Simulation summary

When SrZnSi (space group P63/mmc) is calculated with HISS, the density of states within about 0.2 eV of the Fermi level is 0.094 states/eV per atom.
We ran PBEsol on C2V2Zr (space group R-3m) and found that its density of states within about 0.2 eV of the Fermi level is 0.434 states/eV per atom, its shear modulus (Hill average) is 110.4 GPa, its Young's modulus (Hill average) is 283.2 GPa, its elastic constant C11 is 403.7 GPa, its elastic constant C12 is 112.0 GPa and its elastic constant C13 is 129.6 GPa.
When MgSc2Ag (space group Fm-3m) is calculated with OFR2, the density of states within about 0.2 eV of the Fermi level is 0.892 states/eV per atom and the mean Fermi velocity is 3.328 10⁵ m/s.
We ran OFR2 on CrV7 (space group I4/mmm) and found that its density of states within about 0.2 eV of the Fermi level is 1.589 states/eV per atom.
We ran r2SCAN on SiW (space group P4/nmm) and found that its density of states within about 0.2 eV of the Fermi level is 0.217 states/eV per atom, its mean Fermi velocity is 5.086 10⁵ m/s, its Drude plasma energy (mean over directions) is 3.384 eV, its Drude plasma energy (in the basal plane) is 3.386 eV, its Drude plasma energy (along c) is 3.379 eV and its resistivity times mean free path, ρλ (mean over directions) is 26.72 10⁻¹⁶ Ω m².
We ran HSE06 on BaAu2In (space group R-3m) and found that its density of states within about 0.2 eV of the Fermi level is 0.470 states/eV per atom, its mean Fermi velocity is 7.047 10⁵ m/s, its shear modulus (Hill average) is 19.12 GPa, its Young's modulus (Hill average) is 50.69 GPa, its elastic constant C11 is 96.05 GPa and its elastic constant C12 is 48.62 GPa.
We ran r²SCAN+D3(BJ)+SOC on Pd5Ta (space group Cmmm) (biaxial ε_∥ = +0.8%, (010) plane) and found that its density of states within about 0.2 eV of the Fermi level is 0.483 states/eV per atom, its energy relative to the unstrained cell is 1.497 meV/atom and its mean in-plane stress, positive in tension is 2.037 GPa.
When La4Ga2O (space group I4/mmm) is calculated with PBEsol, the density of states within about 0.2 eV of the Fermi level is 0.899 states/eV per atom, the shear modulus (Hill average) is 19.77 GPa, the Young's modulus (Hill average) is 53.54 GPa, the elastic constant C11 is 123.1 GPa, the elastic constant C12 is 33.83 GPa and the elastic constant C13 is 42.79 GPa.
When AgGaTa (space group P4/nmm) (using the VAgGa cell parameters) is calculated with AM05, the density of states within about 0.2 eV of the Fermi level is 0.552 states/eV per atom.
We ran r²SCAN+D3(BJ) on niobium monoxide (space group Pm-3m) (under 5 GPa pressure) and found that its density of states within about 0.2 eV of the Fermi level is 0.331 states/eV per atom.
We ran MS2 on B6V2Zr (space group P6/mmm) and found that its density of states within about 0.2 eV of the Fermi level is 0.396 states/eV per atom.
When C3Si5 (space group R3m) (uniaxially strained by +2% along [0001], zero transverse strain) is calculated with LDA, the density of states within about 0.2 eV of the Fermi level is 0.175 states/eV per atom.
We ran HSE06 on LuSiTi (space group P4/nmm) (using the LuTiGe cell parameters) and found that its density of states within about 0.2 eV of the Fermi level is 0.643 states/eV per atom.
We ran HSE06 on AuB (space group P-3m1) (using the PtB cell parameters) and found that its density of states within about 0.2 eV of the Fermi level is 0.334 states/eV per atom and its mean Fermi velocity is 8.349 10⁵ m/s.
We ran HSE06 on CuNbRu2Ta2 (space group P4mm) and found that its density of states within about 0.2 eV of the Fermi level is 0.445 states/eV per atom.
When Ti2TaGe (space group Fm-3m) (on the lattice of Ti2TaSn) is calculated with r2SCAN, the density of states within about 0.2 eV of the Fermi level is 0.769 states/eV per atom, the mean Fermi velocity is 3.243 10⁵ m/s, the Drude plasma energy (mean over directions) is 3.629 eV and the resistivity times mean free path, ρλ (mean over directions) is 12.65 10⁻¹⁶ Ω m².